Simulation summary

1. perovskite LaLuO3, (110) film at 0% biaxial strain, space group P-1: PBEsol (remark: not checked against measurements) strain energy relative to the stress-free cell 7.9 meV per formula unit, mean in-plane stress (positive if tensile) -0.1 GPa
2. perovskite KNbO3, (110) film at 0% biaxial strain, space group R3m: r²SCAN+rVV10 (remark: not checked against measurements; one mode may be slightly unstable) strain energy relative to the stress-free cell -0.4 meV per formula unit, mean in-plane stress (positive if tensile) 0.2 GPa
3. PbTiO3 perovskite, (110) epitaxial film at a biaxial misfit strain of +2%, P1 phase: PBEsol (remark: not checked against measurements) strain energy relative to the stress-free cell 92.0 meV per formula unit, mean in-plane stress (positive if tensile) 5.4 GPa